First-principles data

compound & system & method & remark & +1/0 CTL referenced to the 4H-SiC VBM [eV] & 0/-1 CTL referenced to the 4H-SiC VBM [eV] \\
\hline
interstitial H near the interface of SiO2 on 4H-SiC(1-100) & 5.6 Å into the amorphous SiO2 from interface 2, bonded to 1 O at charge +1, bonded to 1 Si at charge -1 & HISS & one site in one model; a metastable level in HSE06; the H stays a proton, with its electrons on the stack's own atoms; the same calculation in HSE06 missed its lab check & 3.22 & 1.97 \\